With DFT-PBEsol, we obtain for a neutral O vacancy (next to 4 Nb) in Nb6Mn3O11 [P-3m1] (40-atom cell, from the pure elements) (remark: not the ground state) a formation energy of 6.3 eV. With vdW-DF3-opt2, we obtain for a Ge_i⁰ center in Sc7Ge2Te2 [Imm2] (33-atom supercell, referenced to the pure elements) (remark: doubtful: it includes the strain energy of another functional's geometry) a formation energy of -0.4 eV. Calculations on an Ag_Ir⁰ center in MgIrAgIn [F-43m] (32-atom supercell, referenced to the pure elements) with r²SCAN+SOC (remark: doubtful) yield a formation energy of 0.3 eV. Calculations on a neutral Cr-on-Hf antisite (site 2 of 2) in HfMo2CrN4 [Pm] (32-atom cell, from the pure elements) with DFT-PBEsol yield a formation energy of 1.2 eV.